| Formula | Symmetry | Method | Result |
|---|---|---|---|
| ZrTi2Te6 | P-31m | rVV10 | N(E) within ~0.2 eV of E_F 0.494 states/eV per atom; G_Hill 18.85 GPa; Young's modulus (Voigt–Reuss–Hill average) 47.46 GPa; elastic stiffness constant C11 72.04 GPa; elastic stiffness constant C12 20.56 GPa; elastic stiffness constant C13 17.66 GPa |
| Mn3WB8 | Fmmm | r2SCAN+rVV10 | formation enthalpy -0.27 eV per atom |